DFT results

HSE06 on r²SCAN geometries gives an In atom (bonded to 6 O at 2.11 to 2.32 Å) in amorphous In-Ga-Zn oxide (In:Ga:Zn = 3:1:2) (defect-free, quenched sample 5) (remark: such values missed their lab check, which had only other elements; a learned potential made the glass) a C_Q(¹¹⁵In) of 128 MHz. rev-vdW-DF2//r²SCAN+rVV10 predicts that the reaction [C4H12NSi]* + Ru(PhEt)(Et-chd) → [C4H12NSi]Ru(PhEt)* + Et-chd (Ru(PhEt)(Et-chd) = (1-ethyl-1,4-cyclohexadiene)(ethylbenzene)ruthenium) at a full inhibitor layer of bis(dimethylamino)dimethylsilane (bound by SiMe2(NMe2)2 + H* → SiC4H12N* + C2H7N; 2.1 per nm²), less one molecule per cell, on amorphous SiO2 with 4.1 OH per nm² (1.45 nm² cell) (remark: not checked against measurements; one patch of a glass that a learned potential made; the reference layer relaxed to a lower form; the slab has a lower form) has an overall reaction energy, separated reactants to separated products of 1.51 eV. r²SCAN-D4//ωB97X-D3(BJ) gives the electron-induced loss of a singly charged chlorine cation from gas-phase AlClI leaving neutral AlI and 2 free electrons (remark: not checked against measurements) a reaction threshold energy from thermochemistry at 0 K of 16.43 eV. PBEsol on rescaled r²SCAN geometries predicts that one nitrogen atom captured by a single vacancy in Mo (Im-3m) (nearest neighbors of N: 5 Mo) (remark: not checked against measurements) has a ZPE-uncorrected E_bind(N_i–vacancy) with attraction taken as positive of 1.94 eV and a vacancy trap binding energy for the nitrogen interstitial (attraction positive, r2SCAN ZPVE included) of 1.94 eV. HSE06 on r²SCAN geometries gives an O atom (bonded to 1 In, 1 Ga and 1 Zn; 2.77 Å from the defect) at an O vacancy holding one H (charge -1; as H on metal; the missing O was bonded to 1 Ga and 3 Zn; nearest metals Ga at 1.6 Å, Zn at 1.6 Å, Ga at 2.0 Å, Ga at 3.2 Å and Ga at 3.3 Å) in amorphous In-Ga-Zn oxide (In:Ga:Zn = 1:3:2) (remark: such values missed their lab check; a learned potential made the glass; it may ionize in a larger cell; metals trap two of the electrons, and in HSE06 such forms are almost never as stable as charge +1) a ¹⁷O QCC (C_Q) of 4.24 MHz. HSE06 on r²SCAN geometries gives an O vacancy (charge +1; the missing O was bonded to 3 In; nearest metals In at 1.9 Å, In at 2.2 Å, In at 2.9 Å, Zn at 3.1 Å and Zn at 3.2 Å) in amorphous In-Zn oxide (In:Zn = 1:5) (remark: not checked against measurements; a learned potential made the glass; it may ionize in a larger cell; this form is never the stable one in HSE06) a standard deviation of the complete electron paramagnetic resonance line shape from hyperfine coupling to indium, gallium and hydrogen nuclei of 236.8 mT, an RMS field spread σB of the whole In, Ga and H EPR hyperfine pattern about its center of gravity (largest single-nucleus contribution excluded) of 115.2 mT and a spin participation number divided by the number of atoms in the cell (N ≈ 150) of 0.059. r²SCAN+rVV10 gives the GaN(0001) surface precovered with 3/4 ML OH and 1/4 ML H2O atop Ga, with 5.7 HF per nm² then adsorbed (surface unit cell of 1.05 nm²) (remark: a rebuilt layer, which a real surface needn't reach; from a provisional projection; the polar slab has an unscreened field; the starting surface has a lower form) an ICOHP_avg,before of retained N–Ga back bonds for surface N that ends up bonded to 1 added H of -5.79 eV and a mean ICOHP of the intact N–Ga back bonds after modification, for surface N bonded to 1 added H of -5.66 eV. r2SCAN meta-GGA predicts that an O atom (bonded to 2 Ga and 2 Zn; 3.54 Å from the defect) at interstitial H (charge +1; as a hydroxyl; nearest metals Zn at 2.5 Å, Zn at 2.5 Å, Zn at 2.5 Å, In at 2.6 Å and Zn at 3.1 Å) in amorphous In-Ga-Zn oxide (In:Ga:Zn = 1:3:6) (remark: not checked against measurements; a learned potential made the glass; without the cell's charged background, about 0.2 eV higher per unit of positive charge; with the core hole its sign may differ) has an initial-state chemical shift of the O 1s binding energy from its mean in the defect-free film of 0.50 eV and an initial-state O 1s core-level binding energy shift relative to the same atom in the defect-free structure of -0.02 eV. ωB97M-V//ωB97X-D3(BJ) gives gaseous Mo(CO) (name: carbonylmolybdenum) (remark: not checked against measurements; spin-contaminated; not a one-electron transition, so may not be a spectrum's first strong band) a vertical electron affinity of 0.87 eV. HSE06+rVV10 on r²SCAN+rVV10 geometries gives single W atom on freestanding monolayer 1H-MoSe2 with an O_Se substitutional defect in the upper face (remark: the same calculation in r2SCAN+rVV10 missed its lab check; a lower state that displaces an atom of the sheet isn't counted) a binding strength at the deepest site, measured from the isolated atom (positive if bound) of 4.35 eV and a most favorable site energy, adatom on the perfect sheet as reference of -2.78 eV. r²SCAN+rVV10 gives one NH3 molecule on free-standing nanoporous monolayer h-BN (one six-atom ring removed, 6 rim atoms each terminated by one H) (at the equilibrium physisorption geometry) (remark: the molecule can also react with the sheet) a longest N-H bond length in the molecule of 1.017 Å, a maximum displacement of the membrane atoms of 0.35 Å and a total m_spin of 0.00 μ_B. PBEsol on HSE06 geometries predicts that C incorporated on the O sublattice next to H in an interstitial position in baddeleyite (ZrO2) (0 charge state, spin-1/2, at the O site with 3 Zr neighbors at an average distance of 2.09 Å, near-C1 symmetry) (remark: this charge is never the stable one) has a spin population summed over all C atoms of 0.63 electrons, a spin population summed over all H atoms of 0.06 electrons, a spin population summed over all O atoms of 0.22 electrons and a spin population summed over all Zr atoms of 0.09 electrons.